Calculations on VTiCN in P4/mmm (-1% uniaxial strain along [001]) with GFN1-xTB (tight binding) yield a cell volume per atom of 8.7 Å3/atom.